DFT results

PBEsol predicts that ZnCdMgTeO$_6$ (No. 146) has a static relative permittivity of 13.